Calculated properties

When Al on Si's site in FeSi2 in Cmce (site 16g at 0.13 0.04 0.73) is calculated with r2SCAN with HSE06 band edges, the no. of unpaired electrons for defect charge 0 is 1 and the no. of unpaired electrons for defect charge -1 is 0.00.
We ran r2SCAN+rVV10 with HSE06 band edges on iron incorporated on the calcium sublattice in anti-K2NiF4-type Ca4Sb2O (Wyck. 4c, x/a = 0, y/b = 0.5, z/c = 0) and found that its no. of unpaired electrons for defect charge 0 is 4 and its no. of unpaired electrons for defect charge -1 is 3.